DFT results

Within ωB97M-V//r2SCAN+rVV10, HfCp(NMe2)3 adsorbed on Si(100)-(2×1), with one F on each dimer atom (molecular adsorption, coverage 0.85 nm⁻²) (remark: not checked against measurements; partly dissociated, with a bond stretched by over 18%; at best metastable, as a reacted form is lower in r2SCAN+rVV10) is found to have an adsorption energy (negative if bound) of -1.46 eV. the Zn(CH3CH)(C2H5) + CH4 abstraction channel of the gas-phase Zn(C2H5)2 + CH3 reaction was studied in ωB97M-V//ωB97X-D3(BJ) (remark: this method missed its lab check on activation energies), where its activation enthalpy at 298 K (from separated reactants, doublet path) equals 41.8 kJ/mol.